Calculations on an In atom (with a share of the trapped electrons; neighbours O at 2.11, 2.16, 2.36, 2.38 and 2.50 Å; nearest metal In at 2.90 Å; 2.1 Å from the defect) at an O vacancy (charge 0; the missing O was bonded to 3 In; nearest metals In at 1.7 Å, In at 2.1 Å, In at 2.5 Å, In at 3.1 Å and In at 3.1 Å) in amorphous In-Ga-Zn-O (In:Ga:Zn = 4:1:1) with r2SCAN (remark: a learned potential made the glass; it may ionize in a larger cell) yield an increase in s-electron count within the atomic sphere relative to the same atom without the defect of 0.10.

Calculations on a Ga atom (with a share of the trapped electrons; neighbours O at 1.88, 1.89 and 1.89 Å; nearest metal In at 2.75 Å; 1.5 Å from the defect) at an O vacancy (charge 0; the missing O was bonded to 2 In and 1 Ga; nearest metals Ga at 1.5 Å, In at 1.6 Å, In at 2.3 Å, In at 3.2 Å and In at 3.5 Å) in amorphous In-Ga-Zn oxide (In:Ga:Zn = 10:1:1) with r2SCAN (remark: a learned potential made the glass) yield an increase in s-electron count within the atomic sphere relative to the same atom without the defect of 0.06.

Calculations on an In atom (with a share of the trapped electrons; neighbours O at 2.05, 2.13 and 2.23 Å; nearest metal Zn at 2.63 Å; 3.57 Å from the defect) at interstitial H (charge -1; as a hydroxyl; nearest metals Zn at 2.5 Å, In at 2.8 Å, Zn at 2.9 Å, Zn at 3.1 Å and In at 3.1 Å) in amorphous ternary oxide containing indium and zinc in a mole ratio of 1 to 2 with r2SCAN (remark: a learned potential made the glass; it may ionize in a larger cell; metals trap two of the electrons, and in HSE06 such forms are almost never as stable as charge +1) yield an increase in s-electron count within the atomic sphere relative to the same atom without the defect of 0.21.

Calculations on a Ga atom (with a share of the trapped electrons; neighbours O at 1.92, 1.92 and 2.07 Å; nearest metal Zn at 2.36 Å; 3.43 Å from the defect) at interstitial H (charge -1; as a hydroxyl; nearest metals Ga at 2.4 Å, Zn at 2.5 Å, Zn at 2.5 Å, Ga at 2.8 Å and Ga at 3.0 Å) in amorphous ternary oxide containing gallium and zinc in a mole ratio of 1 to 1 with r2SCAN (remark: a learned potential made the glass; metals trap two of the electrons) yield an increase in s-electron count within the atomic sphere relative to the same atom without the defect of 0.19.